Calculated properties

1. Ba3Sr3SnPb2Ge3 (C2): rev-vdW-DF2 formation enthalpy -0.61 eV atom⁻¹
2. LaAu3Al2 (P6/mmm): DFT-HSE06 formation enthalpy -0.66 eV atom⁻¹
3. TaNb2Al12 (Cm): DFT-PBEsol formation enthalpy -0.18 eV atom⁻¹
4. ordered Mg0.5Cd0.5Te0.5Se0.5 (P4/mmm): DFT-r2SCAN formation enthalpy -0.81 eV atom⁻¹
5. IrNi3Cu4 (Cmm2): BEEF-vdW formation enthalpy 0.06 eV atom⁻¹
6. Cs2CdPbO4 (P-1): MACE-MPA-0 (machine-learned potential) formation enthalpy -1.23 eV atom⁻¹
7. VSnO4 (Pmc21): DFT-r2SCAN formation enthalpy -2.11 eV atom⁻¹
8. BaSrAgBi (F-43m): AM05 formation enthalpy -0.69 eV atom⁻¹